Computed values

Task: estimate the DD-PBE0 on HSE06 geometries result for a Si_Hf-Sr_Hf pair in ordered Hf₀.₅Zr₀.₅O₂ (Pc, no. 7) (polar orthorhombic phase, Hf and Zr in alternate (001) planes, charge -1, spin 1/2, about C1 symmetry, nucleus: Sr with 8 O at 2.35 to 2.93 Å, part of the defect, 4.54 Å from the atom with the most spin) (remark: this charge is never the stable one; the sign means little, as η is near 1).
Answer: quadrupole coupling eQVzz/h of ⁸⁷Sr -67.3 MHz